| formula | symmetry | system | functional | remark | result |
|---|---|---|---|---|---|
| ZrTiGeS6 | P3m1 | - | HSE06+D3(BJ) | - | elastic stiffness coefficient c13 11.84 GPa; elastic stiffness coefficient c33 53.20 GPa; elastic stiffness coefficient c44 17.68 GPa; isotropic Poisson ratio (VRH) 0.211 |
| CdHg3H4Br4 | P1 | - | GGA-PBEsol | - | ΔE_f -0.36 eV/atom |
| Cd2Zn5Te7 | R3m | - | HSE | - | calculated band-gap energy 1.79 eV |
| SrCa3Cu | Pm-3m | lattice fixed to that of SrCa3Pt | HSE | - | calculated band-gap energy 0.00 eV |
| CrFeCoSn | F-43m | - | r²SCAN | doubtful: the cells may be in different spin or electronic states, so their differences needn't come from the stated change | ΔE_f 0.22 eV/atom |
| BaLaTe2 | R-3m | -1% biaxial strain in the (0001) plane | SOGGA | - | DOS near E_F (about ±0.2 eV) 0.466 states/eV per atom; mean Fermi speed 5.657 10⁵ m/s; strain energy 1.172 meV/atom; direction-averaged in-plane stress σ_ip (positive for tension) -0.530 GPa |
| Mg6SiO8 | Fm-3m | - | GGA-PBEsol | - | bulk modulus B_0 150 GPa |
| Tl2LiIrCl6 | I4/m | - | HSE | without LO-TO splitting | highest optical phonon frequency at Γ 331 cm^-1 |
| Mg6GeO8 | Fm-3m | - | TPSS | - | calculated lowest direct band-gap energy E_dir 4.288 eV |
| Cs2AgRhF6 | Fm-3m | - | mBJ | - | calculated lowest direct band-gap energy E_dir 3.294 eV |
| Fe7Al2 | P-3m1 | - | optB88-vdW | - | DOS near E_F (about ±0.2 eV) 0.856 states/eV per atom; spin polarization near the Fermi level -21.92 %; max. atomic spin moment m_s 2.336 Bohr magnetons |
| InGa5Al2P8 | R3m | lattice fixed to that of InGa5Al2As8 | r²SCAN | - | calculated lowest direct band-gap energy E_dir 1.061 eV |